Calculated properties

D022 NbPd3 [I4/mmm], Sn substituting for Pd (site 1 of 2), 1 in 27; r2SCAN+SOC; DOS near E_F (about ±0.4 eV) 0.484 states/eV per atom
Pd₄Si [#43]; DFT (r2SCAN); DOS near E_F (about ±0.4 eV) 0.446 states/eV per atom
ordered Ba₀.₇₅Sr₀.₂₅ [#12]; SCAN+rVV10; DOS near E_F (about ±0.2 eV) 1.689 states/eV per atom
thallium(I) hexafluoroantimonate [#12], (100) surface plane, 3.8 Å thick film; HSE12s; calculated smallest direct gap 6.351 eV
WRaF₆ [#166], neutral Li interstitial (Liᵢ), supercell of 24 atoms; hybrid DFT (HSE06); calculated max. energy gap near E_F 5.558 eV; calculated HOMO-LUMO gap 0.000 eV
ordered Ta₀.₂₅Nb₀.₇₅NO [#5]; DFT (PBEsol); average high-frequency dielectric constant 8.717; long-wavelength index of refraction (isotropic average) 2.952
ordered Mg₀.₅Hg₀.₅S [#122], neutral native S interstitial (Sᵢ), supercell of 40 atoms; DFT (r2SCAN); greatest distance moved by any host atom 1.051 Å
ordered MgHf₀.₅Ti₁.₅O₅ [#8], neutral Ti vacancy (VTi) (site 3 of 3), supercell of 48 atoms; DFT (PBEsol); total magnetization of the cell 0.000 μB; max. atomic spin moment m_s 0.553 μB
La4P4SeS3 [Pmn21]; DFT (r2SCAN); alloy formation enthalpy from the Pnma parent compounds LaPS and LaPSe 3.767 meV atom⁻¹
Ga₃Ni₂Ca₃ [#12], (010) surface plane, 10.2 Å thick film; MACE-MPA-0 (machine-learned potential); γ_surf 1.00 J m⁻²
Al₂AuPtLa, (100)-cut slab, ~9 Å thick, indexed on the ordered crystal's axes, outermost Al replaced by Cd; HSEsol; E_vac − E_F 3.90 eV
tantalum disulphide [#166], Sb-for-Ta substitution (SbTa), 1 out of 8; HSE06+D3(BJ); DOS near E_F (about ±0.4 eV) 0.325 states/eV per atom
KMnF3, (100) film, about 9 Å thick, with Cl for the outermost F; DFT (LDA); conduction band minimum below the vacuum level 4.00 eV
InCa₄Sb [#123], (101) surface plane, 8.6 Å thick film; DFT (r2SCAN); ionization energy 2.45 eV
Rb2HOCl [P21/m], (010) surface, 4.4 Å film; DFT (r2SCAN); ionization energy 4.75 eV
BaPd6Sb4 [P-6m2], neutral Sb-on-Pd antisite (6-fold site), 33-atom cell; hybrid DFT (HSE06); DOS near E_F (about ±0.4 eV) 0.325 states/eV per atom
La₆As₂P₃Se [#2], Si-for-As substitution (SiAs), 1 out of 6; PET-OMAD-S (machine-learned potential); ΔE_sub 2.02 eV
tellurium(IV) iodide [#2], neutral I vacancy (VI) (site 3 of 4), supercell of 30 atoms; r2SCAN+D3(BJ); total magnetization of the cell 1.001 μB; max. atomic spin moment m_s 0.301 μB
TaLaBa₂O₆ [#148], P-for-O substitution (PO), 1 out of 18; DFT (r2SCAN); calculated max. energy gap near E_F 1.001 eV; calculated HOMO-LUMO gap 0.261 eV
NbTi₂Ge₆ [#21]; r2SCAN+D3(BJ); calculated band gap E_g 0.00 eV
SnPd₅ [#155], neutral antisite Sn on the Pd sublattice (SnPd) (next to 10 Pd and 2 Sn), 24-atom supercell, Sn-rich conditions; PET-MAD-S 1.6 (machine-learned potential); energy of formation -1.13 eV
Co₃ZrB₂ [#166], Nb-for-Zr substitution (NbZr) (site 1 of 2), 1 out of 6; hybrid DFT (HSE06); ΔE_sub 0.75 eV
Ni₂Co₂Ru₃Fe [#42]; DFT (PBEsol); cell volume per atom 11.6 Å3/atom
AuPdSc₂ [#123], (110) surface plane, 9.4 Å thick film; r2SCAN+SOC; E_vac − E_F 3.51 eV
PdPtCo₂ [#123], (110) surface plane, 9.3 Å thick film; vdW-DF2; net magnetization 1.12 μ_B/atom
Ag₂MgGeS₄ [#82], (100) surface plane, 14.1 Å thick film; DFT (r2SCAN); conduction band minimum below the vacuum level 4.72 eV
ordered PtS₀.₅Se₁.₅, In-for-Pt substitution (InPt) (next to 6 Se) in a sheet, 1 out of 12; MACE-MPA-0 (machine-learned potential); ΔE_sub 0.19 eV
Cu₂NiCo₅ [#25]; DFT (PBEsol); a-axis lattice constant 2.474 Å; lattice parameter b 8.078 Å; cell length c 4.250 Å
Cr3Si-type AlMo₃, Pb-for-Mo substitution (PbMo), 1 out of 24; optB88-vdW; DOS near E_F (about ±0.4 eV) 0.556 states/eV per atom
Ca2Ag7AuP4 [Pm]; PET-MAD-S 1.6 (machine-learned potential); formation energy from the elements -0.35 eV/atom
scheelite-type BaMoO4 [I41/a]; DFT (PBEsol); formation energy from the elements -2.60 eV/atom [experimental value: formation enthalpy = -373.8 kcal/mol (298 K)]
Cr₂Ti₂HfN₅ [#160], Sn-for-Ti substitution (SnTi) (site 1 of 2), 1 out of 8; OFR2; DOS near E_F (about ±0.4 eV) 0.323 states/eV per atom; spin polarization around the Fermi energy -5.51 %; total magnetization of the cell 19 μB; max. atomic spin moment m_s 2.508 μB